Calculated properties

MoV2 [Fd-3m]
functional: r2SCAN
νH: 0.341
longitudinal wave speed cL in a polycrystal: 6.587 km s⁻¹
isotropic aggregate VS: 3.235 km s⁻¹
ΘD (elastic): 446.7 K

Sr2FeH6 [Fm-3m]
functional: PBEsol
νH: 0.235
longitudinal wave speed cL in a polycrystal: 5.052 km s⁻¹
isotropic aggregate VS: 2.974 km s⁻¹
ΘD (elastic): 441.1 K

Sc4Sb3Se [Pm-3m]
functional: LDA
νH: 0.263
longitudinal wave speed cL in a polycrystal: 4.987 km s⁻¹
isotropic aggregate VS: 2.829 km s⁻¹
ΘD (elastic): 331.5 K

ILi6O5P [F-43m]
functional: PBEsol
νH: 0.245
longitudinal wave speed cL in a polycrystal: 5.864 km s⁻¹
isotropic aggregate VS: 3.405 km s⁻¹
ΘD (elastic): 500.5 K

Ag4In2ScTi5 [I4/mmm]
functional: PBEsol
νH: 0.321
longitudinal wave speed cL in a polycrystal: 4.810 km s⁻¹
isotropic aggregate VS: 2.471 km s⁻¹
ΘD (elastic): 317.0 K

N4NbZr3 [Pm-3m]
functional: PBEsol
νH: 0.263
longitudinal wave speed cL in a polycrystal: 8.053 km s⁻¹
isotropic aggregate VS: 4.566 km s⁻¹
ΘD (elastic): 670.3 K

KBaSb [F-43m]
functional: PBEsol
νH: 0.300
longitudinal wave speed cL in a polycrystal: 3.043 km s⁻¹
isotropic aggregate VS: 1.626 km s⁻¹
ΘD (elastic): 152.4 K

ScTaB2 [Amm2]
functional: PBEsol
νH: 0.160
longitudinal wave speed cL in a polycrystal: 7.084 km s⁻¹
isotropic aggregate VS: 4.508 km s⁻¹
ΘD (elastic): 647.2 K

Hf3In [Pm-3n]
functional: r2SCAN
νH: 0.266
longitudinal wave speed cL in a polycrystal: 3.963 km s⁻¹
isotropic aggregate VS: 2.237 km s⁻¹
ΘD (elastic): 266.1 K

HgF2 [Fm-3m]
functional: r2SCAN
νH: 0.412
longitudinal wave speed cL in a polycrystal: 3.813 km s⁻¹
isotropic aggregate VS: 1.477 km s⁻¹
ΘD (elastic): 205.2 K

AgNbNi4 [F-43m]
functional: optPBE-vdW
νH: 0.302
longitudinal wave speed cL in a polycrystal: 5.665 km s⁻¹
isotropic aggregate VS: 3.016 km s⁻¹
ΘD (elastic): 427.6 K

CsAsN2 [Fd-3m]
functional: LDA
νH: 0.258
longitudinal wave speed cL in a polycrystal: 6.215 km s⁻¹
isotropic aggregate VS: 3.550 km s⁻¹
ΘD (elastic): 461.3 K

CHfN3Nb3 [Pm-3m]
functional: PBEsol
νH: 0.274
longitudinal wave speed cL in a polycrystal: 7.460 km s⁻¹
isotropic aggregate VS: 4.166 km s⁻¹
ΘD (elastic): 623.6 K

Hf3NTa [Pm-3m]
functional: HSE06
νH: 0.250
longitudinal wave speed cL in a polycrystal: 4.781 km s⁻¹
isotropic aggregate VS: 2.761 km s⁻¹
ΘD (elastic): 350.5 K

CsP4RbV2 [F-43m]
functional: optB88-vdW
νH: 0.476
longitudinal wave speed cL in a polycrystal: 4.172 km s⁻¹
isotropic aggregate VS: 0.898 km s⁻¹
ΘD (elastic): 95.45 K

tristrontium silicate [P-43m]
functional: PBEsol
νH: 0.307
longitudinal wave speed cL in a polycrystal: 5.875 km s⁻¹
isotropic aggregate VS: 3.103 km s⁻¹
ΘD (elastic): 413.0 K

Mo3Ni [Pm-3n]
functional: PBEsol
νH: 0.313
longitudinal wave speed cL in a polycrystal: 6.452 km s⁻¹
isotropic aggregate VS: 3.369 km s⁻¹
ΘD (elastic): 464.6 K

Ga4NbZr [F-43m]
functional: PET-MAD-S 1.6 (machine-learned potential)
νH: 0.267
longitudinal wave speed cL in a polycrystal: 5.298 km s⁻¹
isotropic aggregate VS: 2.989 km s⁻¹
ΘD (elastic): 392.5 K

GeO8SrV2 [P-3]
functional: PBEsol
remark: doubtful: two programs disagree under PBEsol
νH: 0.160

Ta3Ni [Pm-3n]
functional: BEEF-vdW
νH: 0.294
longitudinal wave speed cL in a polycrystal: 4.679 km s⁻¹
isotropic aggregate VS: 2.527 km s⁻¹
ΘD (elastic): 329.0 K

CuNiScZn [F-43m]
functional: PBEsol
νH: 0.357
longitudinal wave speed cL in a polycrystal: 5.047 km s⁻¹
isotropic aggregate VS: 2.383 km s⁻¹
ΘD (elastic): 334.0 K

AlY2Zn [Amm2]
functional: PBEsol
νH: 0.256
longitudinal wave speed cL in a polycrystal: 4.793 km s⁻¹
isotropic aggregate VS: 2.744 km s⁻¹
ΘD (elastic): 318.3 K

IrNiV6 [Pm-3]
functional: HSE06
νH: 0.294
longitudinal wave speed cL in a polycrystal: 6.688 km s⁻¹
isotropic aggregate VS: 3.615 km s⁻¹
ΘD (elastic): 513.6 K

Ca6GeO8 [Fm-3m]
functional: PBEsol
νH: 0.234
longitudinal wave speed cL in a polycrystal: 7.680 km s⁻¹
isotropic aggregate VS: 4.523 km s⁻¹
ΘD (elastic): 624.0 K

CoRu7 [Fm-3m]
functional: r2SCAN
νH: 0.234
longitudinal wave speed cL in a polycrystal: 7.073 km s⁻¹
isotropic aggregate VS: 4.166 km s⁻¹
ΘD (elastic): 582.1 K

PtPbF6 [R-3]
functional: PBEsol
remark: doubtful: two programs disagree under PBEsol
νH: 0.191

TiPtSi [F-43m]
functional: PBEsol
νH: 0.319
longitudinal wave speed cL in a polycrystal: 5.559 km s⁻¹
isotropic aggregate VS: 2.864 km s⁻¹
ΘD (elastic): 374.4 K

magnesium hexafluorostannate [Fm-3m]
functional: PBEsol
νH: 0.289
longitudinal wave speed cL in a polycrystal: 6.052 km s⁻¹
isotropic aggregate VS: 3.295 km s⁻¹
ΘD (elastic): 439.2 K

GaHf2Zn [Amm2]
functional: PBEsol
νH: 0.272
longitudinal wave speed cL in a polycrystal: 4.400 km s⁻¹
isotropic aggregate VS: 2.462 km s⁻¹
ΘD (elastic): 312.2 K

Mo5W3 [Im-3m]
functional: r2SCAN
νH: 0.288
longitudinal wave speed cL in a polycrystal: 5.982 km s⁻¹
isotropic aggregate VS: 3.265 km s⁻¹
ΘD (elastic): 431.9 K

AgPt6Sb [Fm-3m]
functional: PBEsol
νH: 0.385
longitudinal wave speed cL in a polycrystal: 4.096 km s⁻¹
isotropic aggregate VS: 1.770 km s⁻¹
ΘD (elastic): 237.4 K

BiC2InY6 [Fm-3m]
functional: MACE-MPA-0 (machine-learned potential)
νH: 0.225
longitudinal wave speed cL in a polycrystal: 4.956 km s⁻¹
isotropic aggregate VS: 2.952 km s⁻¹
ΘD (elastic): 339.6 K